Calculated properties

1. KCaCO3F [P-6m2], (11-20) surface, 5.2 Å film: DFT-PBE surface energy 0.40 J/m2
2. orthorhombic ordered PtGe0.5Si0.5(100) [Pmn21, orthorhombic], 7.3 Å thick layer: PW91 (remark: doubtful: it includes the strain energy of another functional's geometry) surface energy 1.23 J/m2
3. monoclinic HfTi5N6(100) [C2/m, monoclinic], 9.0 Å thick layer: DFT-r2SCAN (remark: doubtful: it includes the strain energy of another functional's geometry) surface energy 2.90 J/m2
4. TiAl2 [I41/amd], (001) surface, 12.0 Å film: EAM (force field) surface energy 1.09 J/m2
5. anatase hafnium oxide(110), 4.2 Å thick layer: MACE-MPA-0+D3(BJ) (machine-learned potential) surface energy 2.03 J/m2
6. Fe2GeSi [P21], (100) surface, 13.7 Å film: DFT-PBE surface energy 1.55 J/m2
7. tetragonal tantalum tetratelluride (TaTe4) [P4/mcc, tetragonal], (100) slab, 6.6 Å thick layer: DFT-PBE surface energy 0.10 J/m2
8. hexagonal TiWGe(10-10) [P-62m, hexagonal], 12.1 Å thick layer: DFT-PBEsol surface energy 2.36 J/m2
9. tetragonal niobium monohydride (NbH) [I4/mmm, tetragonal], (001) slab, 11.8 Å thick layer: WC (remark: doubtful: it includes the strain energy of another functional's geometry) surface energy 2.72 J/m2
10. hexagonal HfTaN2(11-20) [P-6m2, hexagonal], 9.1 Å thick layer: PET-OMat-S (machine-learned potential) surface energy 2.06 J/m2
11. orthorhombic tridymite (silica) [C2221, orthorhombic], (110) slab, 8.7 Å thick layer: DFT-PBEsol surface energy 1.08 J/m2 [measured: SiO2 (amorphous): mean surface energy = 0.259 J/m² (296 K, surface enthalpy, dried precipitated silica gel, heat of solution calorimetry)]
12. GaAl3S6 [Cm], (010) surface, 5.4 Å film: PET-MAD-S 1.6 (machine-learned potential) surface energy 0.39 J/m2